## β-Si3N4(0001) with 6.0 NH2 and 6.0 NH per nm², etch step (*N)2(*NH)TiF + HF(g) → (*N)2TiF2···*NH2 (HF adding across the Ti-N back bond (to *NH); Ti in place of the reacting Si atom), 1.50 nm² cell
r2SCAN+rVV10 results
Ti-F distance at the transition state (a bond that the reaction forms): 3.24 Å
N-H distance at the transition state (a bond that the reaction forms): 2.03 Å
F-H distance at the transition state (a bond that the reaction breaks): 0.95 Å